DFT results

At the PBE level, the Ca_Y defect in rhombohedral YAgF4 (R-3m) (on 1 of 4 sublattice sites) shows a M_tot per cell of 1 μ_B and a largest local magnetic moment (spin contribution) of 0.192 μ_B. At the PBEsol level, the Sn_Al defect in tetragonal aluminium orthophosphate (I-4) (on 1 of 5 sublattice sites) shows a M_tot per cell of 1 μ_B and a largest local magnetic moment (spin contribution) of 0.337 μ_B. According to r2SCAN, the Sb_Se defect (site 2 of 2) in orthorhombic Cd2Zn2Se3Te (Pmm2) (on 1 of 12 sublattice sites) (remark: doubtful) has a M_tot per cell of 0.353 μ_B and a largest local magnetic moment (spin contribution) of 0.062 μ_B. At the rVV10 level, the N_O defect in orthorhombic mercury monoxide (on 1 of 16 sublattice sites) shows a M_tot per cell of 1 μ_B and a largest local magnetic moment (spin contribution) of 0.586 μ_B. At the PBE level, the Te_As defect in hexagonal K2Be2AsP (P-6m2) (on 1 of 4 sublattice sites) (remark: doubtful: the moment doesn't fit the electron count, so bands are partly filled on this k-mesh) shows a M_tot per cell of 0.555 μ_B and a largest local magnetic moment (spin contribution) of 0.015 μ_B. According to PBEsol, the In_Zn defect in trigonal ordered Mg0.5Zn0.5Te (P3m1) (doped with 11.1% indium and biaxially strained by -0.8% in the (0001) plane) (remark: doubtful) has a M_tot per cell of 0.456 μ_B and a largest local magnetic moment (spin contribution) of 0.073 μ_B. At the revPBE+D3(BJ) level, the Hg_Na defect in rhombohedral sodium lanthanum oxide (R-3m) (on 1 of 7 sublattice sites) (remark: doubtful: the moment doesn't fit the electron count, so bands are partly filled on this k-mesh) shows a M_tot per cell of 0.896 μ_B and a largest local magnetic moment (spin contribution) of 0.311 μ_B. According to PBE, the Al_Ge defect in monoclinic GeSi2O6 (C2) (on 1 of 4 sublattice sites) has a M_tot per cell of 0.999 μ_B and a largest local magnetic moment (spin contribution) of 0.154 μ_B. At the r2SCAN level, the W_Ta defect in orthorhombic Al2TaNbO8 (Pnc2) (on 1 of 4 sublattice sites) shows a M_tot per cell of 1 μ_B. According to PBEsol, a neutral P vacancy (site 2 of 3) in In5AlP6 (P-4m2) (24-atom cell) (remark: doubtful: the moment doesn't fit the electron count, so bands are partly filled on this k-mesh) has a M_tot per cell of 0.852 μ_B and a largest local magnetic moment (spin contribution) of 0.065 μ_B. At the LDA level, P substituting for O in rutile GeO2 (P42/mnm) (1 in 16) shows a M_tot per cell of 0.969 μ_B and a largest local magnetic moment (spin contribution) of 0.370 μ_B. According to PBE, the F_C defect in rhombohedral graphite (carbon) (on 1 of 32 sublattice sites) has a M_tot per cell of 0.977 μ_B and a largest local magnetic moment (spin contribution) of 0.072 μ_B. At the PBE0 level, a neutral S vacancy in HfSSe (P-3m1) (24-atom cell) (remark: doubtful) shows a M_tot per cell of 0.000 μ_B. According to r2SCAN, the Na_Ca defect (5-fold site) in triclinic Ca2Mg4AsN3 (P1) (on 1 of 6 sublattice sites) (remark: doubtful) has a M_tot per cell of 0.333 μ_B and a largest local magnetic moment (spin contribution) of 0.063 μ_B. At the LDA level, the neutral Va_Ga defect (next to 3 As and 1 Sb) in trigonal Ga3PAsSb (P3m1) (24-site supercell) (remark: doubtful) shows a M_tot per cell of 0.000 μ_B and a largest local magnetic moment (spin contribution) of 0.000 μ_B. According to r2SCAN, the neutral Va_As defect (site 3 of 5) in trigonal In5GaPAs5 (P3m1) (36-site supercell) (remark: doubtful: the moment doesn't fit the electron count, so bands are partly filled on this k-mesh) has a M_tot per cell of 0.875 μ_B and a largest local magnetic moment (spin contribution) of 0.097 μ_B. At the PBEsol level, the neutral Va_Ga defect in trigonal ordered In0.5Ga0.5P (P3m1) (36-site supercell) (remark: doubtful) shows a M_tot per cell of 0.173 μ_B and a largest local magnetic moment (spin contribution) of 0.019 μ_B. According to AM05, Bi substituting for Si (site 2 of 2) in HfZrSi2O8 (I-4m2) (1 in 6) has a M_tot per cell of 1 μ_B and a largest local magnetic moment (spin contribution) of 0.266 μ_B. According to HSE03, I substituting for Te in a sheet of InTe (12.5% I) (remark: doubtful) has a M_tot per cell of 0.497 μ_B and a largest local magnetic moment (spin contribution) of 0.029 μ_B. At the LDA level, the In_Mg defect (4-fold site) in hexagonal Mg2Hf3O8 (P63mc) (on 1 of 4 sublattice sites) (remark: doubtful) shows a M_tot per cell of 0.001 μ_B and a largest local magnetic moment (spin contribution) of 0.000 μ_B. According to rev-vdW-DF2, P substituting for Se (site 7 of 7) in W4Se7Te (P3m1) (1 in 21) (remark: doubtful) has a M_tot per cell of 0.223 μ_B and a largest local magnetic moment (spin contribution) of 0.035 μ_B. According to PBEsol, the N_O defect (site 3 of 4) in monoclinic ordered Zr0.25Ti0.75O2 (P2) (on 1 of 16 sublattice sites) has a M_tot per cell of 1 μ_B and a largest local magnetic moment (spin contribution) of 0.540 μ_B. According to r2SCAN, the Ga_C defect in orthorhombic CsCNS (Pnma) (on 1 of 8 sublattice sites) has a M_tot per cell of 1 μ_B and a largest local magnetic moment (spin contribution) of 0.579 μ_B. At the r²SCAN+rVV10 level, the O_N defect (site 1 of 2) in hexagonal boron nitride (P-6m2) (on 1 of 24 sublattice sites) shows a M_tot per cell of 1 μ_B and a largest local magnetic moment (spin contribution) of 0.039 μ_B. According to RPBE, the Pb_Al defect in orthorhombic LaYAl2O6 (Imm2) (on 1 of 8 sublattice sites) has a M_tot per cell of 1 μ_B and a largest local magnetic moment (spin contribution) of 0.265 μ_B. At the PBE level, the In_Ge defect (site 2 of 3) in monoclinic SnGe3Si2N8 (Pm) (on 1 of 6 sublattice sites) (remark: doubtful) shows a M_tot per cell of 0.390 μ_B and a largest local magnetic moment (spin contribution) of 0.095 μ_B. At the revPBE level, the neutral Va_F defect (5-fold site) in Suzuki phase Li6MgF8 (30-site supercell) shows a M_tot per cell of 1 μ_B and a largest local magnetic moment (spin contribution) of 0.280 μ_B. According to LDA, the Zn_Al defect (site 3 of 3) in rhombohedral ordered Ga0.5Al1.5O3 (R3) (on 1 of 12 sublattice sites) has a M_tot per cell of 0.999 μ_B and a largest local magnetic moment (spin contribution) of 0.128 μ_B. At the AM05 level, the neutral Al_P defect (next to 3 Al and 1 In) in rhombohedral InAl4P3As2 (R3m) (40-site supercell) (remark: doubtful) shows a M_tot per cell of 0.217 μ_B and a largest local magnetic moment (spin contribution) of 0.052 μ_B. According to rVV10, the C_N defect in cubic trigermanium tetranitride (I-43d) (on 1 of 16 sublattice sites) has a M_tot per cell of 0.999 μ_B and a largest local magnetic moment (spin contribution) of 0.373 μ_B. According to PBEsol, a neutral Sr vacancy (6-fold site) in alpha-Sr3P2O8 (R-3m) (52-atom cell) has a M_tot per cell of 1.999 μ_B and a largest local magnetic moment (spin contribution) of 0.109 μ_B. At the r²SCAN+rVV10 level, the Zn_Al defect (site 3 of 5) in trigonal GaAl5P3As3 (P3m1) (on 1 of 20 sublattice sites) (remark: doubtful: the moment doesn't fit the electron count, so bands are partly filled on this k-mesh) shows a M_tot per cell of 0.549 μ_B and a largest local magnetic moment (spin contribution) of 0.063 μ_B.